Simulation summary

gaseous GeH2(SMe2) (name: (dimethyl sulfide)dihydridogermanium) was studied in ωB97M-V//ωB97X-D3(BJ), where its Ge(4p) character of the attached electron's orbital after anion fragmentation equals 99 % and its spatial extent (rms radius) of the excess-electron orbital in the fragmented anion equals 2.0 Å.

Within ωB97M-V//ωB97X-D3(BJ), gaseous GeCl2(NMe3) (name: dichloro(trimethylamine)germanium) is found to have a Ge(4p) character of the attached electron's orbital after anion fragmentation of 85 %, a Cl(3p) character of the attached electron's orbital after anion fragmentation of 12 % and a spatial extent (rms radius) of the excess-electron orbital in the fragmented anion of 1.9 Å.

gaseous GeCl2(OH2) (name: aquadichlorogermanium) was studied in ωB97M-V//ωB97X-D3(BJ), where its Ge(4p) character of the attached electron's orbital after anion fragmentation equals 86 %, its Cl(3p) character of the attached electron's orbital after anion fragmentation equals 11 % and its spatial extent (rms radius) of the excess-electron orbital in the fragmented anion equals 1.9 Å.

gaseous GeCl2(OMe2) (name: dichloro(dimethyl ether)germanium) was studied in ωB97M-V//ωB97X-D3(BJ), where its Ge(4p) character of the attached electron's orbital after anion fragmentation equals 85 %, its Cl(3p) character of the attached electron's orbital after anion fragmentation equals 12 % and its spatial extent (rms radius) of the excess-electron orbital in the fragmented anion equals 1.9 Å.